Crystal  Space group  System  Functional  Remark  Result
hydroxylated hexagonal La2O3(0001), with 10.0 OH per nm²  -  etch step HBr(g) → Br (on 2 La) + H (on 1 OH) (HBr splitting its H-Br bond, starting over La and O), 1.20 nm² cell  rev-vdW-DF2//r2SCAN+rVV10  not checked against measurements; other bonds change too; the surface has many forms, and lower ones may exist; the surface is metastable, as it has a lower form  energy of the same dissociation from the separated reactants to its lowest product found, which may be bonded otherwise than in the equation -2.12 eV
amorphous oxide of Ga and Zn in the atomic ratio 5:1  -  O atom (bonded to 3 Ga; 2.86 Å from the defect) at an O vacancy holding one H (charge +1; as H on metal; the missing O was bonded to 2 Ga and 1 Zn; nearest metals Ga at 1.6 Å, Zn at 2.3 Å, Ga at 2.8 Å, Ga at 2.8 Å and Ga at 3.2 Å)  DFT-r2SCAN  such values missed their lab check; a learned potential made the glass  oxygen-17 quadrupolar coupling C_Q 6.09 MHz; asymmetry parameter η of the electric field gradient tensor 0.34
Ta3N5 with an amorphous structure  -  one N2 molecule, site of lowest insertion energy in one supercell, nearest atom of the unperturbed glass 1.84 Å from its center, tightest contact N–N 2.31 Å  rev-vdW-DF2 on r2SCAN+rVV10 geometries  not checked against measurements; a learned potential made the glass; bonds of the glass change; for the intact gas, which may also react with the glass  incorporation energy E_inc (free-gas reference, negative means bound) 1.26 eV
Si vacancy near the heterointerface of Si0.5Ge0.5 coherently grown on Si(001)  -  2.0 Å into the Si from interface 1, at a site bonded to 4 Si, Fermi level at the VBM of Si0.5Ge0.5, against Si  HISS  one site in one model; not checked against measurements  defect formation energy E_f for q = -2 5.71 eV
hydroxylated α-cristobalite SiO2(101) with 4.9 single silanols per nm²  -  reaction O-SiHMe2* + O3 → O-SiMe2(OOOH)* (oxidant's insertion; following O-H* + SiH2Me2 → O-SiHMe2* + H2; the grafted Si is bonded to one O of the surface), periodic surface cell, 1.63 nm²  transition-state theory on ωB97M-V//r2SCAN+rVV10  not checked against measurements; one determinant describes ozone poorly  base-10 logarithm of the rate constant (s⁻¹) at 300 °C, with the adsorbed state as the initial state 8.2; base-10 logarithm of the rate constant (s⁻¹) at 400 °C, with the adsorbed state as the initial state 8.8
amorphous Ta2O5 surface at a coverage of 4.7 OH per nm²  -  surface O atom (bonded to H and Ta, and to Al of the adsorbate; 2.3 Å below the adsorbate-free surface's top heavy atom) beside the adsorbed product of the step O-H* + O-AlEt2* → (O)2AlEt* + C2H6 (earlier: AlEt3 monomer binds at O-H and loses Et as C2H6), at a coverage of 0.79/nm²  r2SCAN+rVV10  one small patch, and a learned potential made the glass; the surface is metastable, as it has a lower form; the product may have lower forms  d(O–H) 0.96 angstrom; d(O–Ta) 2.20 angstrom; interatomic distance of the O-Al bond (substrate to adsorbate) 1.82 angstrom
Ir(111)-(2×2)-O (θ = 1/4, fcc sites)  -  surface Ir atom (bonded to 9 Ir, and to Mo of the adsorbate; 1.3 Å below the adsorbate-free surface's top heavy atom) beside reacted MoCl5 (split into Cl4Mo (on Ir and O) and Cl (on Ir)), at a coverage of 0.98/nm²  r2SCAN+rVV10  other products may be lower  minimum bond distance r_min(Ir–Ir) 2.60 angstrom; largest bond length d(Ir–Ir) 2.78 angstrom; interatomic distance of the Ir-Mo bond (substrate to adsorbate) 2.53 angstrom
BeO  P6_3mc  wurtzite, uniaxial tension along [2-1-10], all other stress components relaxed  DFT-r2SCAN  -  tensile stress (true) at 1% extension 4.01 GPa; tensile stress (true) at 2.5% extension 9.53 GPa; tensile stress (true) at 5% extension 17.6 GPa; tensile stress (true) at 7.5% extension 24.5 GPa; tensile stress (true) at 10% extension 30.3 GPa; tensile stress (true) at 12.5% extension 35.0 GPa